We ran binary-encounter-Bethe (BEB) theory on G0W0 levels//ωB97X-D3(BJ) on gaseous NtBu (name: tert-butylnitrene) (remark: this method missed its lab check) and found that its peak electron-impact total ionization cross section (TICS) is 13.1 Å².
We ran binary-encounter-Bethe (BEB) theory on G0W0 levels//ωB97X-D3(BJ) on gaseous BF3(PMe3) (name: trifluoro(trimethylphosphine)boron) (remark: this method missed its lab check) and found that its peak electron-impact total ionization cross section (TICS) is 17.0 Å².
When gaseous BCl2(OtBu) (name: (tert-butoxy)dichloroborane) is calculated with binary-encounter-Bethe (BEB) theory on Hartree-Fock orbitals with an ωB97M-V threshold (remark: this method missed its lab check), the peak electron-impact total ionization cross section (TICS) is 18.7 Å².
We ran binary-encounter-Bethe (BEB) theory on Hartree-Fock orbitals with an ωB97M-V threshold on gaseous BiBr3 (name: bismuth tribromide) (remark: this method missed its lab check) and found that its peak electron-impact total ionization cross section (TICS) is 16.1 Å².